Simulation summary

Compound	Space group	System	experiment	Theory	Result
Lu1 O6 Sb1 Sn1	P312, no. 149	-	-	r2SCAN	density 7.42 g/cc; E_compound − E_competing phases 31 meV atom⁻¹
tetragonal Fe2B	I4/mcm, no. 140	-	density = 7.43 g/cm³	r2SCAN	density 7.41 g/cc; E_compound − E_competing phases -28 meV atom⁻¹; cohesive energy 5.42 eV per atom; D(EF) 0.50 per eV per atom
Ag1 Pb2 Se6	I4/mcm, no. 140	-	-	r2SCAN+rVV10	density 7.36 g/cc; E_compound − E_competing phases 75 meV atom⁻¹; cohesive energy 3.09 eV per atom; D(EF) 0.55 per eV per atom
Ba1 O5 Os1	R32, no. 155	no spin	-	r2SCAN+rVV10	density 6.66 g/cc; cohesive energy 5.35 eV per atom